Calculated properties

Ba₂HgO₆Te (#12) | r²SCAN | Te–O nearest-neighbor distance: 1.92 angstrom | Hg–O nearest-neighbor distance: 2.15 angstrom | Ba–O nearest-neighbor distance: 2.69 angstrom
AlGa₆Y (#123) | r²SCAN | Ga–Al nearest-neighbor distance: 2.80 angstrom | nearest-neighbour Ga–Ga distance: 2.81 angstrom | Y–Ga nearest-neighbor distance: 3.05 angstrom
AuSb₂ (gold diantimonide) (#164) | r2SCAN+rVV10 | Au–Sb nearest-neighbor distance: 2.80 angstrom
BiGa₂Sr₅ (#140) | r²SCAN | nearest-neighbour Ga–Ga distance: 2.61 angstrom | Sr–Ga nearest-neighbor distance: 3.30 angstrom | Sr–Bi nearest-neighbor distance: 3.61 angstrom
Cl₄CrCsH₁₈N₆O₈ (#148) | r2SCAN+U+rVV10 | N–H nearest-neighbor distance: 1.02 angstrom | O–Cl nearest-neighbor distance: 1.45 angstrom | Cr–N nearest-neighbor distance: 2.08 angstrom | H–Cl nearest-neighbor distance: 2.35 angstrom | Cs–O nearest-neighbor distance: 3.05 angstrom
Ir₂RuV (#40) | r²SCAN | V–Ru nearest-neighbor distance: 2.64 angstrom | V–Ir nearest-neighbor distance: 2.65 angstrom
Ba3Ag3Sn8 (C2/m) | r²SCAN | Ag–Sn nearest-neighbor distance: 2.86 angstrom | nearest-neighbour Sn–Sn distance: 3.03 angstrom | Ba–Sn nearest-neighbor distance: 3.51 angstrom
BaMoP₂Ru (#119) | r²SCAN | Mo–P nearest-neighbor distance: 2.38 angstrom | Ru–P nearest-neighbor distance: 2.38 angstrom | Ba–P nearest-neighbor distance: 3.44 angstrom
Rb2KAt3 (P-3m1) | r2SCAN+rVV10 | K–At nearest-neighbor distance: 3.61 angstrom | Rb–At nearest-neighbor distance: 3.72 angstrom
Mg₂Zn₁₇ (#166) | r²SCAN | nearest-neighbour Zn–Zn distance: 2.51 angstrom | Mg–Zn nearest-neighbor distance: 3.07 angstrom
BaCs₃F₉Mn₂ (#164) | r2SCAN+U | Mn–F nearest-neighbor distance: 2.10 angstrom | Ba–F nearest-neighbor distance: 2.53 angstrom | Cs–F nearest-neighbor distance: 3.13 angstrom
CrMn₂Pt (#139) | r²SCAN | Cr–Mn nearest-neighbor distance: 2.71 angstrom | Mn–Pt nearest-neighbor distance: 2.71 angstrom
FrK2CrO4 (I-42m) | r2SCAN+U | Cr–O nearest-neighbor distance: 1.71 angstrom | K–O nearest-neighbor distance: 2.63 angstrom | Fr–O nearest-neighbor distance: 3.23 angstrom
Ra3OsO7 (P4/mbm) | r²SCAN | Os–O nearest-neighbor distance: 1.85 angstrom | Ra–O nearest-neighbor distance: 2.77 angstrom
BiF₆Tl (#163) | r²SCAN | Tl–F nearest-neighbor distance: 2.17 angstrom | Bi–F nearest-neighbor distance: 2.26 angstrom
BaNa₂O₇P₂ (#155) | r²SCAN | P–O nearest-neighbor distance: 1.52 angstrom | Na–O nearest-neighbor distance: 2.23 angstrom | Ba–O nearest-neighbor distance: 2.70 angstrom